DFT results

| Compound | Symmetry | System | Functional | Remark | Lowest Γ-point phonon frequency excluding acoustic modes (imaginary reported as negative) [1/cm] |
|---|---|---|---|---|---|
| Ti3SeO5 | No. 157 | - | GFN1-xTB (tight binding) | doubtful: it relaxed to a cell whose proportions differ from the given one's by over 8% | -125.2 |
| AgPdZn2 | P4/mmm | - | GGA-PBEsol | - | 66.85 |
| MoCr7 | I4/mmm | - | r²SCAN | - | 175.8 |
| In2AlCo4Ge | No. 47 | biaxially strained by +3% in the (001) plane | r²SCAN | - | 58.30 |
| CaPtFeSi2 | I-4m2 | - | PET-OMat-S (machine-learned potential) | - | 159.3 |
| ZnHf2N | No. 166 | biaxially strained by -2.4% in the (0001) plane | PET-OMat-S (machine-learned potential) | - | 107.9 |
| ottemannite (ditin trisulfide) | - | +0.5% uniaxial deformation along [010] | r²SCAN | - | 27.39 |
| AgScCa2O4 | No. 123 | - | MACE-MPA-0+D3(BJ) (machine-learned potential) | - | -109.0 |
| Pb4Se2STe | No. 8 | +2% strain along [001], no Poisson relaxation | r²SCAN | - | 22.15 |
| Pt2Te | No. 194 | +4.5% strain along [1-100], no Poisson relaxation | r²SCAN | - | 38.85 |
| ZrLaBa2O6 | No. 12 | - | r²SCAN | - | 61.69 |
| MgLaAl2 | P4/mmm | - | GGA-PBEsol | - | 108.7 |